Simulation summary

Compound; Symmetry; Case; Functional; Electron affinity (EA) [eV]
InAlSe2; C2/c; (001) surface, 7.4 Å film; HSE06 hybrid DFT; 3.33